| crystal | functional | remark | result |
|---|---|---|---|
| amorphous 60.2Al<sub>2</sub>O<sub>3</sub>–30.5MgO–9.3K<sub>2</sub>O (mol%) | r2SCAN with HSE06's shift | a learned potential made the glass | computed Tauc gap 5.07 eV; refractive index at 633 nm 1.627 |
| amorphous 55In<sub>2</sub>O<sub>3</sub>–23.3SnO<sub>2</sub>–21.7WO<sub>3</sub> (mol%) | r²SCAN | a learned potential made the glass | static dielectric constant 16.4 |
| amorphous Si<sub>50</sub>Te<sub>50</sub> | r2SCAN with HSE06's shift | a learned potential made the glass | refractive index at 1550 nm 3.179 |
| amorphous Si<sub>33</sub>Te<sub>67</sub> | r²SCAN | a learned potential made the glass | static dielectric constant 10.6 |